DFT results

Compound	System	Functional	Remark	Core-level In 3d binding-energy shift (relative to its element's mean in the defect-free film) [eV]
amorphous InGaZnO4 (cooled at 270 K/ps)	In atom (with a share of the trapped electrons; neighbours O at 2.07, 2.09 and 2.26 Å; nearest metal Ga at 2.63 Å; 3.97 Å from the defect) at interstitial H (charge -1; as a hydroxyl; nearest metals Ga at 2.2 Å, Ga at 2.3 Å, Ga at 2.6 Å, Zn at 2.7 Å and Ga at 2.8 Å)	LAK ΔSCF on r2SCAN geometries	not checked against measurements; a learned potential made the glass; metals trap two of the electrons, and in HSE06 such forms are almost never as stable as charge +1; includes a lasting rearrangement of the glass; without the cell's charged background, about 0.2 eV higher per unit of positive charge	0.02